First-principles data

Calculations on loss of one Cl atom from adsorbed AlClI2 to the surface, forming AlI2* and Cl*, on Al-terminated CuAl2(001) (θ phase) with RPBE//rev-vdW-DF2 yield an activation energy (E_a) relative to the adsorbed reactant state of 0.34 eV and an apparent activation barrier, referenced to the gas-phase reactant of -0.95 eV.
Calculations on the gas-phase reaction Ni(MeCp)2 + NH3 → Ni(MeCp)(NH2) + MeCpH with ωB97M(2)//PBE0-D3(BJ) (remark: not checked against measurements) yield a 298 K reaction enthalpy of 148.1 kJ mol⁻¹.
With r2SCAN+rVV10, we obtain for the reaction HfCp(OMe)3 → C8H13HfO3* + H* (by C-H scission; HfCp(OMe)3 = (cyclopentadienyl)trimethoxohafnium) at a full inhibitor layer of butanethiol (bound by BuSH → C4H9S* + ½ H2; 5.7 per nm²), less one molecule per cell, on bare Ru(0001) (1.57 nm² cell) (remark: an unconfirmed saddle) a QTAIM charge of the reacting C atom at the transition state of 0.37 e and a QTAIM charge of the reacting H atom at the transition state of -0.07 e.
Calculations on a Si dangling bond (backed by one Ge, one O and one Si) near the interface of HfO2/SiO2 on Si0.75Ge0.25(001) strained to Si (0.6 Å into the Si0.75Ge0.25 from interface 1, its upper (001) face against SiO2) with DFT-r2SCAN (remark: one site in one model; the same calculation in HSE06 failed its lab check on Si and SiC) yield an effective correlation energy U for defect charge q = 0 of 0.89 eV.
With RPBE on rescaled PBEsol geometries, we obtain for the (5 -1 1)-oriented surface of Cu [Fm-3m, #225] (non-reconstructed, misoriented from the (100) plane) (remark: not checked against measurements) a γ_surf of 1.29 J/m².
With DFT-HSE06, we obtain for Cl on O's site in amorphous In-Ga-Zn oxide (In:Ga:Zn = 1:3:6) (at an O site originally bonded to Zn at 1.93 Å, Zn at 1.98 Å, Zn at 2.00 Å, Zn at 2.11 Å) (remark: a learned potential made the glass; not checked against measurements; one site in one model) an E_CBM - E(-/+) of -0.96 eV.
Calculations on the F_O defect in a-In-Zn-O (In/Zn = 5/1) (at an O site originally bonded to Zn at 2.04 Å, In at 2.27 Å, In at 2.32 Å, In at 2.43 Å, In at 2.53 Å, Fermi level at the conduction band minimum, against ½F2 and ½O2) with HSE06 (relaxed in HSE06) (remark: a learned potential made the glass; not checked against measurements; one site in one model) yield a defect formation energy E^f[X^q] for q = +1 of -1.72 eV and a defect formation energy E^f[X^q] for q = -1 of 0.55 eV.
With DFT-r2SCAN, we obtain for the F-43m GaAs host with sulfur incorporated at 1.56% of the arsenic lattice positions (3.4×10²⁰ cm⁻³) (periodic charge-neutral doping, pristine r2SCAN lattice constants, SOC not included) (remark: not checked against measurements) a doping-induced valence band edge shift (aligned at the host cores) of -0.036 eV, a VBM spectral weight of 98 %, a S share of the VB edge of 0.5 %, a ΔE_C on doping (host-core aligned) of -0.100 eV, a Bloch character retained by the conduction band edge of 89 % and a S character of the CBM of 2.2 %.
With r2SCAN+rVV10//rev-vdW-DF2, we obtain for solid Cu4(C3F5O2)4 (C3F5O2 has SMILES O=C([O-])C(F)(F)C(F)(F)F) (molecular crystal, space group P-1, 2 formula units per primitive cell, an ordered model of a disordered crystal) (remark: the same calculation in rev-vdW-DF2 missed its lab check on differences between like compounds; melting and decomposition are ignored; the crystal's bond lengths may be wrong, to judge by measurements; a very soft mode may overstate the entropy and pressure) a decimal logarithm of the saturated vapour pressure in Pa at 25 °C of -16.1, a decimal logarithm of the saturated vapour pressure in Pa at 100 °C of -8.8, a decimal logarithm of the saturated vapour pressure in Pa at 150 °C of -5.3, a decimal logarithm of the saturated vapour pressure in Pa at 200 °C of -2.6 and an equilibrium sublimation temperature at p = 1 Torr of 598 K.
Calculations on Y substituting for Hf in hafnon (HfO4Si) (global-minimum configuration found for each charge state) with DFT-HSE06 (remark: not checked against measurements) yield a minimum eigenvalue of the elastic dipole tensor P(q = -1), electron chemical potential at the VBM (positive for a defect that expands the host) of 12.9 eV, an intermediate principal value of the elastic dipole tensor (positive = expansive) for charge state -1, Fermi level at the VBM of 12.9 eV and a largest elastic dipole eigenvalue at charge -1, Fermi energy at the valence-band maximum (positive if the lattice expands) of 13.6 eV.
Calculations on the H-decorated Mg_In defect in the near-interface region of a-Al2O3 on bixbyite In2O3(001) (in bixbyite In2O3, 3.8 Å from interface 1) with DFT-HSE06 (remark: one site in one model; not checked against measurements) yield a binding energy E_b referenced to an isolated H atom, positive for a bound state, with the defect charge unchanged at 0 of 4.94 eV, an energy cost of removing the bound H as a free atom with E_F at mid-gap of bixbyite-phase In2O3 of 4.38 eV and an energy gain on capture of a neutral H atom from vacuum (Fermi level at the CBM of In2O3 in the bixbyite structure, positive if exothermic) of 3.08 eV.
Calculations on an O atom (bonded to 2 Ga and 1 Zn at 1.82 to 2.10 Å) in low-density a-InGaZnO4 model with ρ = 4.75 g·cm⁻³ (defect-free quenched configuration #8) with DFT-r2SCAN (remark: such values missed their lab check; a learned potential made the glass) yield an electric quadrupole coupling constant C_Q of the O-17 nucleus of 4.94 MHz and a quadrupolar asymmetry parameter η_Q of 0.72.
Calculations on the reaction GeH3* + H* → GeH2* + H2(g) (elimination from an adsorbed fragment; the group's H leaves with the other site's H) at neighbouring atoms of two dimers in one row (Ge-GeH3 and Ge-H) on hydrogen-passivated (2×1) reconstruction of the germanium (001) surface, outside the reaction site (in-plane supercell area 2.56 nm²) with RPBE//r2SCAN+rVV10 (remark: not checked against measurements) yield an energy change of reaction, final state = separated products of 0.61 eV and an energy of reaction to the adsorbed products (desorption not included) of 1.88 eV.
With r2SCAN+rVV10, we obtain for the reaction Zn* + 2 F* + Sn(acac)2(g) → Zn vacancy + ZnF(acac)(g) + SnF(acac)(g) at a top Zn atom (originally bonded to 5 F) on ZnF2(110) (1.65 nm² cell) (remark: this method missed its lab check on which materials etch) an overall reaction energy per atom removed of 3.26 eV.
Calculations on an intermediate in the gas-phase exchange of ligands between NbCl5 and BH3 to give NbHCl4 and BH2Cl (S = 0, new bonds formed and old bonds not yet broken) with ωB97X-D3(BJ) yield a S − S(separated reactants) at 298 K and 1 bar of -142.4 J/(mol K), a length of the additional Nb-B bond between the two reactants of 2.71 Å, a Nb-B Mayer bond order (extra bond between the reactants) of 0.22 and a net Hirshfeld charge on the first reactant moiety of 0.21 e.
Calculations on Mg_W in a-WN (unweighted average over sites) with DFT-r2SCAN (remark: not checked against measurements; a learned potential made the glass; only 2 sites gave a value; sites were chosen for an easy hop of the host's atom) yield an E_b(solute–V_W), neighbouring pair, positive for attraction of 0.09 eV.
Calculations on the band of the antisymmetric C-H stretch of CH3 bonded to N (the 3rd highest in wavenumber of 3 such; 4 modes per cell) at the reacting site after the step N-H* + HfCp(NMe2)3 → N-Hf(C5H5)(NMe2)2* + HNMe2 on β-Si3N4(0001) with 6.0 NH2/nm² and 6.0 NH/nm² (1.5 nm² per periodic cell) with rev-vdW-DF2 (remark: the product may have lower forms) yield a mean bond length ⟨r⟩ of the stretching bonds of 1.111 Å.
With LAK on r2SCAN geometries, we obtain for an O atom (bonded to 4 Ga at 1.87 to 2.32 Å) in amorphous Ga2O3 (defect-free, quenched sample 1) (remark: such values missed their lab check; a learned potential made the glass; the sign means little, as η is near 1) an electric quadrupole coupling constant C_Q of the O-17 nucleus of -2.11 MHz.
With CCSD(T)//ωB97X-D3(BJ) (ωB97X-V for some structures), we obtain for the bimolecular oxidative-addition reaction between Ru(C6H6)(g) and H2O(g) producing RuH(C6H6)(OH)(g) (remark: the same calculation in ωB97M-V missed its lab check on activation energies; its basis overbinds saddles with such heavy atoms, so the barrier is probably too low) a H(TS) − H(separated reactants) at 298 K on the triplet (S = 1) surface of 31.0 kJ mol⁻¹.
Calculations on gaseous InMe2(OtBu)⁻ (doublet, anion of: (tert-butoxo)dimethylindium) with ωB97X-D3(BJ) yield a minimum In–C distance between central atom and ligand of 2.210 Å, a longest center-to-ligand In–C distance of 2.228 Å, an In–O separation of 2.110 Å, a C–In–C valence angle of 112 degrees, a smallest angle between In–C and In–O bonds at the same In atom of 100 degrees and a largest carbon–indium–oxygen bond angle of 108 degrees.
Calculations on Ca3Hf2O7 in the Ruddlesden-Popper structure ((001) film at 0% biaxial strain, space group Cmc21) with DFT-PBEsol (remark: not checked against measurements) yield a frequency of the lowest optical mode at Γ in the 24-atom cell without LO-TO splitting of 76 cm⁻¹ and a frequency of the hardest optical Γ mode in the 24-atom cell with no LO-TO correction of 776 cm⁻¹.
With DFT-r2SCAN, we obtain for Cl substituting for Ir at the Σ3 (112)[1-10] symmetric tilt grain boundary in CsCl-type IrAl (one solute atom per 0.88 nm²) (remark: not checked against measurements) a Δ(2γ_int) per solute atom in the Rice-Wang model, solute at its most stable site on either fracture surface (negative = embrittling) of -5.45 eV, a change in ideal work of separation per area, solute in its most stable free-surface site on either side of -0.99 J/m² and a surface binding energy of the solute with respect to a substitutional site in bulk IrAl, most stable site on either fracture surface, negative for binding of -6.97 eV.
With PBEsol on r2SCAN+rVV10 geometries, we obtain for Al dopant on the Zn sublattice at the (10-10)-plane 180° domain wall in wurtzite ZnO (IDB* zigzag wall, q = +1, 101 Å² of wall per defect, wall kept planar as it moves) (remark: not checked against measurements; uncorrected for its images' field, which can attract the wall) a ΔE‡ of the domain-wall step through the defect, easier direction of 1.334 eV, a migration barrier for the domain-wall step through the defect, harder direction of 1.477 eV, an overall DW propagation barrier across the defect site (easier direction) of 1.575 eV and an overall barrier to wall passage through the defect, higher-barrier direction of 1.575 eV.
Calculations on O_i in a-In-Ga-Zn-O (In:Ga:Zn = 5:1:3) (at a site where it rests at charge 0 as a peroxide ion, with O bonded to Zn at 2.02 Å, Zn at 2.10 Å, In at 2.23 Å, and O bonded to Zn at 2.00 Å, In at 2.31 Å) with DFT-HSE06 (remark: a learned potential made the glass; not checked against measurements, and a related check on crystals missed; a single hole may be bound too weakly; one site in one model) yield an effective U of the defect of -0.34 eV.
Calculations on rutile TiO2 with 6 Sn for Ti in 8 formula units (one quasi-random cell, stress-free, space group Imm2, the ideal rutile cell's axes a ≤ b) with DFT (LDA) (remark: the same calculation in PBEsol on the r2SCAN+rVV10 structure missed its lab check) yield a high-frequency dielectric constant along a of 4.94, an ε_∞ along b of 4.94 and an optical permittivity ε_∞ along c of 5.53.
With TASK on r2SCAN geometries, we obtain for the F-43m SiGe host with carbon incorporated at 3.12% of the silicon lattice positions (7.3×10²⁰ cm⁻³) (ordered alloy phase, periodic dopants in the neutral charge state, undoped r2SCAN lattice vectors, spin-orbit effects omitted) (remark: not checked against measurements) an electron–dopant scattering potential (rms matrix element × cell volume) for states 0.57 Å⁻¹ apart and 0.04 eV from the band edge of 3 eV Å³.
With harmonic transition-state theory on optB88-vdW//rev-vdW-DF2, we obtain for the reaction TiCl4* + AlH2* → AlH2Cl* + TiCl3* on Al-terminated Al3Ti(110) (remark: the same calculation in rev-vdW-DF2 missed its lab check on barriers) a log₁₀(k_1/s⁻¹), forward step, per site with θ = 1 for each adsorbed reactant, T = 200 °C of 9.1, a log₁₀(k_1/s⁻¹), forward step, per site with θ = 1 for each adsorbed reactant, T = 300 °C of 9.8, a log₁₀(k_1/s⁻¹), forward step, per site with θ = 1 for each adsorbed reactant, T = 400 °C of 10.3 and a common logarithm of the rate constant of the back reaction in s⁻¹ per site, at 300 °C and unit coverages of 10.2.
With DFT-r2SCAN, we obtain for a-SiO2 (low density) containing one interstitial Al atom (+1 charge state, average over supercells) (remark: the glass is a bond-switching model; an electronic state is unsure) a Bader charge on the aluminum (Al) atom at the migration transition state of 2.08 e, a net spin moment at the migration saddle point of 0 μ_B, a distance from Al to its nearest atom at the transition state of migration of 1.71 Å and a host strain energy at the saddle point of the hop of 7.62 eV.
Calculations on the antipolar Pbca phase of HfO2 (in-plane cell vectors of the polar phase's (111) plane scaled by +3% biaxial strain, own orientation of lowest energy) with r2SCAN+rVV10 yield an effective coordination number of hafnium of 6.8, a d_mean(Hf), bond length of 2.155 Å, an effective coordination number of oxygen of 3.4 and a d_mean(O), bond length of 2.154 Å.
Calculations on C substituting for Hf in ordered Hf0.5Zr0.5O2 [P2_1, #4] (chemically ordered alloy) with DFT-HSE06 (remark: a charge may not be stable; the carriers may be the host's own; the host's gap may be too narrow) yield an E(3+/4+) - E_VBM of 0.69 eV, an E_CBM - E(3+/4+) of 5.06 eV, an E(2+/3+) - E_VBM of 0.75 eV and an E_CBM - E(2+/3+) of 5.00 eV.
Calculations on Cl on O's site next to a vacancy of O in monoclinic ZrO2 [P21/c] (charge -2, spin 1/2, on the O site with 4 Zr at a mean 2.21 Å and the O site with 3 Zr at a mean 2.09 Å, about C1 symmetry, nucleus: Zr with 7 O at 2.06 to 2.25 Å, 3.44 Å from the atom with the most spin) with r2SCAN on HSE06 geometries yield a spin-up minus spin-down electron count in the atom's Voronoi cell of 0.012 electrons.
Calculations on the reaction Si-O + H2O → Si-OH + H-O of one molecule with one Si-O bond in organosilicate glass (SiCOH) in porous form (methyl:Si = 2:3, cell formula Si27C18O45H54) (one bond chosen as representative, 1.63 Å long, coordination 3 O + 1 C at the attacked Si and 2 Si at the leaving O, angle at that O 133°) with rev-vdW-DF2 on r2SCAN+rVV10 geometries (remark: not checked against measurements; the glass is a bond-switching model) yield an E(pre-reaction complex) − E(empty glass) − E(free molecule) of -0.28 eV.